Simulation summary

the learned potential PET-MAD run on cubic AgTeS [#198] finished: height above the crystal of the lowest other structure found, in a learned potential at its own relaxed structures = 8 meV per atom
the learned potential PET-MAD run on tetragonal RhBe₂ [#139] finished: height above the crystal of the lowest other structure found, in a learned potential at its own relaxed structures = -30 meV per atom
the learned potential PET-MAD run on trigonal Zr₂SI₂ [#164] finished: height above the crystal of the lowest other structure found, in a learned potential at its own relaxed structures = 0.0 meV per atom
the learned potential PET-MAD run on orthorhombic thorium diselenide [#62] finished: height above the crystal of the lowest other structure found, in a learned potential at its own relaxed structures = 57 meV per atom
the learned potential PET-MAD run on Cs2Pd3Si3 [P-62m] finished: height above the crystal of the lowest other structure found, in a learned potential at its own relaxed structures = -175 meV per atom